First-principles data

formula	case	functional	remark	result
Ni-site Cu at the Σ11 symmetric tilt grain boundary with (113) boundary plane and [1-10] tilt axis in fluorite NiSi2	replacing Ni at the most open boundary site, coverage of one solute atom per 0.72 nm²	r²SCAN	not checked against measurements	segregation energy from a substitutional site in bulk NiSi2 (negative if bound) -0.48 eV
Ni substituting for Si at the metastable form of the coincidence interface of Si-terminated NiSi2(111) with N-terminated TiN(111)	substituting on the most open Si site, one antisite atom per 0.88 nm², matched at 7:12 surface cells, rotated by 10.9°, TiN strained by -2.8% and -2.8%	r²SCAN	not checked against measurements; an idealized interface, with no sites tried inside the TiN; the clean interface may be only metastable	segregation energy from a substitutional site in bulk NiSi2 (negative if bound) 1.55 eV
Si substituting for Ni at the coincidence interface of Si-terminated NiSi2(111) with Si-terminated 3C-SiC(111)	interface area per antisite atom 1.13 nm², commensurate at 9:13 surface cells, 13.9° twist, SiC strains 2.9% / 2.9%	r²SCAN	not checked against measurements; an idealized interface, with no sites tried inside the SiC	segregation energy from a substitutional site in bulk NiSi2 (negative if bound) (most stable site) -0.27 eV
Sb substituting for Si at the metastable form of the coincidence interface of Si-terminated NiSi2(111) with O-terminated α-quartz SiO2(0001)	area per solute 0.88 nm², supercell with 7:4 surface cells, rotation angle 19.1°, in-plane strains in SiO2 of 2.4% and 2.4%	r²SCAN	not checked against measurements; an idealized interface, with no sites tried inside the SiO2; the partner has distorted; the clean interface may be only metastable	segregation energy from a substitutional site in bulk NiSi2 (negative if bound) (most stable site) -2.55 eV